DFT results

zinc blende BP by PBE0 → calculated band gap 2.7 eV; vs experimental value: band gap 2.0 eV (adamantine, 300 K)
orthorhombic Zn3S2Se (Cmc21) by SevenNet-l3i5 (machine-learned potential) (remark: without LO-TO splitting) → top optical phonon 296 cm-1